Computed values

When indium oxybromide (InOBr) in No. 59 is calculated with PET-OMAD-S+D3(BJ) (machine-learned potential), the VRH shear modulus G is 23.91 GPa, the Young's modulus E in the Hill approximation is 60.29 GPa and the VRH Poisson's ratio is 0.261.
We ran PET-OMat-S (machine-learned potential) on L12 Cu3Ag in No. 221 and found that its VRH shear modulus G is 38.22 GPa, its Young's modulus E in the Hill approximation is 104.0 GPa, its stiffness matrix element C11 is 150.5 GPa, its stiffness matrix element C12 is 110.0 GPa, its stiffness matrix element C44 is 58.35 GPa and its VRH Poisson's ratio is 0.360.